Calculated properties

compound & space group & method & result \\
\hline
Ca2 Ni3 Rh1 & R$\bar{3}$m & r2SCAN & distance between nearest nickel atoms 2.52 Å; minimum nickel–rhodium bond distance d$_{min}$ 2.58 Å; minimum calcium–rhodium bond distance d$_{min}$ 2.96 Å \\
ScMg2Rh & P4mm & r2SCAN & minimum scandium–rhodium bond distance d$_{min}$ 2.70 Å; minimum magnesium–rhodium bond distance d$_{min}$ 2.75 Å; distance between nearest magnesium atoms 3.13 Å \\
Al1 Li4 O6 Os1 & C2 & r2SCAN & minimum aluminum–oxygen bond distance d$_{min}$ 1.91 Å; minimum osmium–oxygen bond distance d$_{min}$ 1.96 Å; minimum lithium–oxygen bond distance d$_{min}$ 2.03 Å \\
SrSnSe2 & P4/mmm & r2SCAN+rVV10 & minimum tin–selenium bond distance d$_{min}$ 3.06 Å; minimum strontium–selenium bond distance d$_{min}$ 3.06 Å \\
Cl2 La3 Si3 & C2/m & r2SCAN+rVV10 & distance between nearest silicon atoms 2.37 Å; minimum lanthanum–chlorine bond distance d$_{min}$ 2.88 Å \\
YRh4Sn3 & R-3m & r2SCAN & minimum rhodium–tin bond distance d$_{min}$ 2.54 Å; minimum yttrium–rhodium bond distance d$_{min}$ 3.00 Å \\
Sr2CaBN3 & P4/mmm & r2SCAN & minimum boron–nitrogen bond distance d$_{min}$ 1.35 Å; minimum strontium–nitrogen bond distance d$_{min}$ 2.39 Å; minimum calcium–nitrogen bond distance d$_{min}$ 2.63 Å \\
Ta1 Ti2 Zn1 & P4/mmm & r2SCAN & distance between nearest tantalum atoms 2.79 Å; distance between nearest titanium atoms 2.79 Å; distance between nearest zinc atoms 2.79 Å \\
Cu1 Ga2 Te4 & P$\bar{4}$2m & r2SCAN+rVV10 & minimum copper–tellurium bond distance d$_{min}$ 2.56 Å; minimum gallium–tellurium bond distance d$_{min}$ 2.62 Å \\
C$_{14}$H$_{17}$FO$_{4}$ & P$\bar{1}$ & r2SCAN+rVV10 & minimum hydrogen–oxygen bond distance d$_{min}$ 0.98 Å; minimum carbon–hydrogen bond distance d$_{min}$ 1.08 Å; minimum carbon–oxygen bond distance d$_{min}$ 1.24 Å; minimum carbon–fluorine bond distance d$_{min}$ 1.36 Å; distance between nearest carbon atoms 1.38 Å \\
Au1 Se2 Y1 & Ama2 & r2SCAN & minimum gold–selenium bond distance d$_{min}$ 2.50 Å; minimum yttrium–selenium bond distance d$_{min}$ 2.81 Å \\
Al10 Ca7 & R$\bar{3}$m & r2SCAN & distance between nearest aluminum atoms 2.71 Å; minimum calcium–aluminum bond distance d$_{min}$ 3.09 Å \\